Simulation summary

Task: estimate the DFT-r2SCAN result for Au₃Pd₉La (#12).
Answer: reflectance at 450 nm 53 %, reflectance at 550 nm 56 %, reflectance at 633 nm 57 % and reflectance at 650 nm 57 %

Q: What does DFT-r2SCAN give for ZnAuCuNi (#216)?
A: The reflectance at 450 nm is 59 %, the reflectance at 550 nm is 60 %, the reflectance at 633 nm is 56 % and the reflectance at 650 nm is 55 %.

Task: estimate the DFT-r2SCAN result for Ti₄Cu₃O₁₂ (#204).
Answer: reflectance at 450 nm 23 %, reflectance at 550 nm 27 %, reflectance at 633 nm 29 % and reflectance at 650 nm 28 %

Q: What does DFT-r2SCAN give for IrRuZrY (#99)?
A: The reflectance at 450 nm is 41 %, the reflectance at 550 nm is 45 %, the reflectance at 633 nm is 54 % and the reflectance at 650 nm is 55 %.

Q: What does DFT-r2SCAN give for Ga₃AuY (#119)?
A: The reflectance at 450 nm is 61 %, the reflectance at 550 nm is 57 %, the reflectance at 633 nm is 54 % and the reflectance at 650 nm is 55 %.

Q: What does DFT-r2SCAN give for BiInO4 (Cmmm)?
A: The reflectance at 450 nm is 19 %, the reflectance at 550 nm is 18 %, the reflectance at 633 nm is 19 % and the reflectance at 650 nm is 19 %.

Q: What does DFT-r2SCAN give for Sc₆Sb₃AsSe₂ (#12)?
A: The reflectance at 450 nm is 40 %, the reflectance at 550 nm is 36 %, the reflectance at 633 nm is 36 % and the reflectance at 650 nm is 37 %.

Q: What does DFT-r2SCAN give for BaSrPd2As4 (Amm2)?
A: The reflectance at 450 nm is 32 %, the reflectance at 550 nm is 46 %, the reflectance at 633 nm is 55 % and the reflectance at 650 nm is 55 %.